Formula  Space group  Case  Functional  Remark  Result
C2Ge3Sn3  R3m  -  r2SCAN  -  density of states within about 0.2 eV of the Fermi level 0.309 states/eV per atom
LuRu3B  Pm-3m  -  SevenNet-l3i5 (machine-learned potential)  -  lowest optical phonon at the zone centre (negative if imaginary) -54.85 cm⁻¹
Pt2Si2S3O3  Cm  -  r²SCAN+rVV10  -  energy of formation -1.2 eV/atom
KNaSbH  P3m1  -  HSE06  without LO-TO splitting  top optical phonon 1704 cm-1
SrCdF4  I41/a  -  HISS  -  calculated smallest direct gap 7.711 eV; elastic constant C11 114.0 GPa; elastic constant C12 40.72 GPa; elastic constant C13 19.43 GPa; elastic constant C33 80.45 GPa; elastic constant C44 18.18 GPa
AgPtW  P4/nmm  +1.2% biaxial strain in the (001) plane  r2SCAN  -  lattice constant a 2.822 Å; lattice constant c 12.21 Å; density 16.63 g/cm³; mean distance to the nearest neighbour 2.748 Å; shortest distance from Pt to its first shell of neighbours 2.711 Å; longest distance from Pt to its first shell of neighbours 2.925 Å
In2SSe3Zn  P1  -  r2SCAN  -  hole mass (harmonic mean over directions) 0.352 m_e
LaMgPt2Zn2  P-3m1  -  SevenNet-0 (machine-learned potential)  -  energy of formation -0.8 eV/atom
HfGaZn  Imma  -  r²SCAN+SOC  -  energy of formation -0.4 eV/atom
K2SSe5Sn2  P1  -  PBEsol  -  volume 30 Å³/atom
Cu2GeNi3  Cmmm  -  r2SCAN  -  energy of formation -0.1 eV/atom
Sc2ZnAl3  Pmm2  -  r2SCAN  -  density of states within about 0.2 eV of the Fermi level 0.433 states/eV per atom; Drude plasma energy (mean over directions) 4.325 eV; resistivity times mean free path, ρλ (mean over directions) 15.64 10⁻¹⁶ Ω m²
GaHf2N  P63/mmc  +0.5% uniaxial strain along [1-100]  PET-OMat-S (machine-learned potential)  -  energy relative to the unstrained cell 0.240 meV/atom; uniaxial stress, positive in tension 1.026 GPa
Pb2SeTe  C2/m  -  HSE06  -  volume 32 Å³/atom
Al5N6Sc  P31m  -  PBEsol  -  static permittivity 10
LaN2W  P4/mmm  -  r2SCAN  -  calculated band gap 0.0 eV